With MACE-MPA-0 (machine-learned potential), we obtain for Pb₂HgZn₃Te₆ (P3m1, #156) a formation enthalpy of -0.34 eV atom⁻¹.

With SG4, we obtain for Mg₉InAl₂ (P4/mmm, #123) a DOS within ~0.4 eV of E_F of 0.416 states/eV per atom.

With PET-OMat-S (machine-learned potential), we obtain for W3Ta (R-3m) a maximum zone-centre phonon frequency ω_max of the modelled cell of 194.6 cm-1.

Calculations on Al2C (P63/mmc) with r2SCAN yield a formation enthalpy of -0.11 eV atom⁻¹.

With HSE06, we obtain for CsRbNaAlH6 (F-43m) (-1% biaxial strain in the (001) plane) a theoretical bandgap of 3.23 eV.

With PBEsol, we obtain for La₄Ni₃PtBi₄ (P4̄3m, #215) a bulk elastic modulus of 82 GPa.

With rVV10, we obtain for BiAsSe (C2/m, #12) (P = 0.5 GPa) a minimum optical phonon frequency ω_min at the Γ point (imaginary modes negative) of -29.86 cm-1.

With MACE-MPA-0+D3(BJ) (machine-learned potential), we obtain for Sr₂LaNbO₆ (C2/m, #12) a Voigt–Reuss–Hill shear modulus of 43.43 GPa, a polycrystalline Young's modulus (Hill) of 116.8 GPa, a Poisson's ratio (Voigt–Reuss–Hill average) of 0.345, a longitudinal sound speed in the polycrystalline material of 5.794 km s⁻¹, an aggregate shear-wave velocity V_S of 2.820 km s⁻¹ and an elastic-constant Debye temperature T_D of 380.0 K.

With HSE06, we obtain for MgCdZnSe₃ (Imm2, #44) a theoretical bandgap of 2.28 eV.

With v2-sregTM, we obtain for α-SnO a DOS within ~0.2 eV of E_F of 0.041 states/eV per atom.

With HSE06, we obtain for LaHfIr₂ (P4/mmm, #123) a formation enthalpy of -0.86 eV atom⁻¹.

Calculations on GeHf3C3Sn (Pmm2) with rVV10 yield a mean atomic volume of 19.0 A^3/atom.